Task: estimate the r2SCAN+rVV10 result for cubic Cs8PdI6 [Pm-3m].
Answer: bulk modulus B 12 GPa

Q: What does r2SCAN+rVV10 give for the (11-20) surface plane of low-temperature phase MnBi?
A: The work function Φ is 4.32 eV.

Task: estimate the DFT-r2SCAN result for the (211) surface plane of cubic Rb(As4O6)(BF4) [F-43m] (remark: perhaps lowered by a distortion).
Answer: E_surf 0.08 J/m2

Q: What does r2SCAN+U give for monoclinic MoTeO6 [P21/c]?
A: The G is 95 GPa and the Young's modulus E is 203 GPa.

Task: estimate the HSE06 with spin-orbit coupling where it matters, at 300 K result for CdZn2BeTe4 [I-42m].
Answer: valence-band DOS effective mass m_d* from HSE06 0.62 m_0

Task: estimate the DFT-r2SCAN result for orthorhombic TiMnP [Pnma].
Answer: formation energy from the elements -1.06 eV/atom

Task: estimate the HSE06, as a correction to r2SCAN+rVV10 result for the (100) surface plane of orthorhombic Rb2K4Mg3Si3Te6Se6 [Cmm2].
Answer: HSE06 ionization potential 3.42 eV and HSE06 electron affinity of the most stable surface 0.84 eV

Q: What does DFT-r2SCAN give for monoclinic RuBe2H6 [C2/m]?
A: The cell volume per atom is 7.8 Å³ per atom.

Task: estimate the r2SCAN+U result for orthorhombic CsNiO2F [Cmcm] (remark: the magnetic order is undecided).
Answer: maximum magnetic moment on an individual atom 1.10 μ_B, J_s 0.27 T, absolute value of the spin polarization at E_F 100 % and energy change from FM to the most stable non-FM ordering 2 meV per magnetic atom

In the lab, NbCo2 (Fd-3m) shows a band gap of 0 eV (MgCu2 type, a metal, no gap).
Q: What does DFT-r2SCAN give for cubic Laves phase NbCo2?
A: The calculated E_gap is 0.00 eV.

Q: What does r2SCAN+U give for monoclinic Cu2MgMn2O6 [C2/m]?
A: The cell volume per atom is 11.5 Å³ per atom.

Task: estimate the DFT-r2SCAN result for the (10-11) surface plane of rhombohedral Y2ReIr3 [R-3m].
Answer: work function Φ 3.02 eV

Q: What does DFT-PBEsol give for Zr7TiNi8BAs7 [Pm]?
A: The G is 83 GPa and the Young's modulus E is 216 GPa.

Task: estimate the DFT-r2SCAN result for orthorhombic Zr2AlGe2Sb [Cmcm].
Answer: bulk modulus B 107 GPa

Task: estimate the r2SCAN+rVV10 result for AgAl3As2Te2 [P-4m2].
Answer: net magnetic moment μ 0.00 μ_B/atom

Task: estimate the the study of adsorption in HSE06+D4 (starting from r2SCAN's structures) result for the (24-1) surface plane of monoclinic Mo15N16 [Cm] (remark: on one of two sides that nearly tie).
Answer: adsorption energy of hydrogen from HSE06 with the D4 dispersion correction -1.04 eV